[PBE] AuAg, (11-20) film, about 9 Å thick ({110} on the underlying cubic axes), with Pd for the outermost Ag: mean distance to the nearest neighbour = 2.796 Å, height between the outermost atoms = 6.999 Å, distance from a replaced site to the nearest atom of the rest of the film = 2.751 Å
[PBEsol] AuAg₃ [R3̄m, #166], (112̄0)-oriented surface, 4.3 Å thick film: mean distance to the nearest neighbour = 2.796 Å, distance between the film's outermost nuclei = 2.788 Å, shortest distance between two atoms = 2.758 Å
[PBE] L12 VPt₃, (111)-oriented surface, 6.8 Å thick film: mean distance to the nearest neighbour = 2.701 Å, distance between the film's outermost nuclei = 4.476 Å, shortest distance between two atoms = 2.692 Å
[r2SCAN] SnGeTe2 [Cm], (010) surface, 8.6 Å film: mean distance to the nearest neighbour = 2.827 Å, distance between the film's outermost nuclei = 6.629 Å, shortest distance between two atoms = 2.752 Å
[r2SCAN] Pd₄S [P4̄2₁c, #114], (001)-oriented surface, 11.1 Å thick film: mean distance to the nearest neighbour = 2.303 Å, distance between the film's outermost nuclei = 9.942 Å, shortest distance between two atoms = 2.254 Å
[PBEsol] ordered Ga₀.₂₅Al₀.₇₅Sb [R3m, #160], (112̄0)-oriented surface, 6.5 Å thick film: mean distance to the nearest neighbour = 2.662 Å, distance between the film's outermost nuclei = 4.897 Å, shortest distance between two atoms = 2.640 Å
[PBEsol] SnSiO4 [Cmmm], (010) surface, 12.9 Å film: mean distance to the nearest neighbour = 1.849 Å, distance between the film's outermost nuclei = 12.13 Å, shortest distance between two atoms = 1.749 Å
[rev-vdW-DF2] Sn2AsBr [Pmn21], sheet, 1 layer: mean distance to the nearest neighbour = 2.760 Å, height between the outermost atoms = 9.223 Å, lattice constant a = 4.151 Å, lattice constant b = 4.917 Å